Calculated properties

| Compound | Space group | Case | Theory | Remark | Result |
|---|---|---|---|---|---|
| Cs2NaTlF6 | Fm-3m | O substituting for F, 4.17% O | hybrid DFT (HSE06) | doubtful | calculated widest gap near the Fermi level 3.718 eV |
| Ru6Al5P | Immm | (001) surface, 12.5 Å film | DFT (r2SCAN) | - | calculated band gap 0.00 eV |
| Ni2SnSb | Pmmn | (100) surface, 11.9 Å film | r2SCAN+rVV10 | doubtful: it includes the strain energy of another functional's geometry | surface energy 1.49 J/m² |
| tetragonal In3 Mo1 Zr4 | P4/mmm, #123 | neutral point defect V_Zr (12-fold site), 32 atoms/cell | DFT (r2SCAN) | - | mean outward shift of the defect site's first shell of neighbours -0.099 Å; largest shift of a host atom 0.154 Å |